Simulation summary

formula; case; theory; remark; result
CH2* + O* → CH* + OH* on Co(0001); -; rev-vdW-DF2; -; "C-H distance in the transition state (breaking bond) 1.43 Å; H-O distance in the transition state (forming bond) 1.31 Å; magnitude of the transition state's imaginary frequency (rigid slab) 1557 cm-1; net Bader charge on the adsorbate in the transition state -1.22 e; zero-point correction to the forward barrier -0.11 eV"
the reaction CH3C(CH2)CH3* → CH3C(CH)CH3* + H* on Si-terminated hexagonal MoSi2(10-11); -; rev-vdW-DF2; -; "C-H distance in the transition state (breaking bond) 1.60 Å; magnitude of the transition state's imaginary frequency (rigid slab) 1038 cm-1; net Bader charge on the adsorbate in the transition state -1.47 e; zero-point correction to the forward barrier -0.16 eV"
Ru(acac)3* → Ru(CH3C(O)CHC(CH2)O)(acac)2* + H* on Ru(10-15); acac: acetylacetonate; rev-vdW-DF2; -; "C-H distance in the transition state (breaking bond) 1.48 Å; magnitude of the transition state's imaginary frequency (rigid slab) 1013 cm-1; net Bader charge on the adsorbate in the transition state -1.40 e; zero-point correction to the forward barrier -0.16 eV"
the reaction CH3N(C)CH2* + O* → CH3N(C)CH* + OH* on W(110); -; rev-vdW-DF2; -; "C-H distance in the transition state (breaking bond) 1.55 Å; H-O distance in the transition state (forming bond) 1.21 Å; magnitude of the transition state's imaginary frequency (rigid slab) 1359 cm-1; net Bader charge on the adsorbate in the transition state -2.09 e; zero-point correction to the forward barrier -0.14 eV"
loss of one H atom from adsorbed CH2CH to the Ir(111) surface, leaving C2H2* and H*; -; rev-vdW-DF2; -; "C-H distance in the transition state (breaking bond) 1.37 Å; magnitude of the transition state's imaginary frequency (rigid slab) 474 cm-1; net Bader charge on the adsorbate in the transition state -0.22 e; zero-point correction to the forward barrier -0.11 eV"
decomposition CH2CH* → C2H2* + H* over Ni-terminated δ-Ni2Si(100), indexed with b < a < c; -; rev-vdW-DF2; -; "C-H distance in the transition state (breaking bond) 1.74 Å; magnitude of the transition state's imaginary frequency (rigid slab) 701 cm-1; net Bader charge on the adsorbate in the transition state -1.05 e; zero-point correction to the forward barrier -0.17 eV"
CH3(ads) → CH2(ads) + H(ads) on Si-terminated NbSi2(10-12); -; rev-vdW-DF2; the barrier may be too low, as DFT didn't follow the whole path; "C-H distance in the transition state (breaking bond) 1.76 Å; magnitude of the transition state's imaginary frequency (rigid slab) 666 cm-1; net Bader charge on the adsorbate in the transition state -1.20 e; zero-point correction to the forward barrier -0.14 eV"
CH3NH2* → CH2NH2* + H* on the Mo/N-terminated β-Mo2N(001) surface; -; rev-vdW-DF2; -; "C-H distance in the transition state (breaking bond) 1.49 Å; magnitude of the transition state's imaginary frequency (rigid slab) 1017 cm-1; net Bader charge on the adsorbate in the transition state -0.29 e; zero-point correction to the forward barrier -0.17 eV"
the reaction cyclo[CH2CH2CHCHCH]* → CpH* + H* on Rh(111); -; rev-vdW-DF2; the saddle is mainly another motion than the bond's breaking; "C-H distance in the transition state (breaking bond) 1.16 Å; magnitude of the transition state's imaginary frequency (rigid slab) 158 cm-1; net Bader charge on the adsorbate in the transition state -0.08 e; zero-point correction to the forward barrier -0.04 eV"
loss of one H atom from adsorbed CH3CHNCH3 to the Cu(111) surface, leaving CH3CNCH3* and H*; -; rev-vdW-DF2; -; "C-H distance in the transition state (breaking bond) 1.59 Å; magnitude of the transition state's imaginary frequency (rigid slab) 965 cm-1; net Bader charge on the adsorbate in the transition state -0.28 e; zero-point correction to the forward barrier -0.18 eV"
reaction hfac* → CF3C(O)CC(CF3)O* + H* on Al-terminated θ-CuAl2(001); hfac: hexafluoroacetylacetonate; rev-vdW-DF2; "the saddle has no imaginary mode on a rigid slab; the surface itself rearranges; a much lower path may exist"; "C-H distance in the transition state (breaking bond) 1.75 Å; net Bader charge on the adsorbate in the transition state -3.35 e; zero-point correction to the forward barrier -0.15 eV"
the reaction CHCHO* + O* → CCHO* + OH* on Mo(321); -; rev-vdW-DF2; -; "C-H distance in the transition state (breaking bond) 1.53 Å; H-O distance in the transition state (forming bond) 1.25 Å; magnitude of the transition state's imaginary frequency (rigid slab) 1465 cm-1; net Bader charge on the adsorbate in the transition state -2.30 e; zero-point correction to the forward barrier -0.15 eV"
transfer of one H atom from adsorbed cyclo[CH2CH2CH2CHCH] to the surface, giving cyclo[CH2CH2CHCHCH]*, on the silicon-terminated (111) facet of NiSi2; -; rev-vdW-DF2; -; "C-H distance in the transition state (breaking bond) 1.37 Å; magnitude of the transition state's imaginary frequency (rigid slab) 779 cm-1; net Bader charge on the adsorbate in the transition state -0.51 e; zero-point correction to the forward barrier -0.19 eV"
CH3(ads) → CH2(ads) + H(ads) on Si-terminated TaSi2(10-12); -; rev-vdW-DF2; -; "C-H distance in the transition state (breaking bond) 1.73 Å; magnitude of the transition state's imaginary frequency (rigid slab) 969 cm-1; net Bader charge on the adsorbate in the transition state -1.08 e; zero-point correction to the forward barrier -0.13 eV"
the reaction CH3CCHCCH2* → CH2CCHCCH2* + H* on Ni/Si-terminated NiSi(111); -; rev-vdW-DF2; -; "C-H distance in the transition state (breaking bond) 1.62 Å; magnitude of the transition state's imaginary frequency (rigid slab) 920 cm-1; net Bader charge on the adsorbate in the transition state -2.44 e; zero-point correction to the forward barrier -0.16 eV"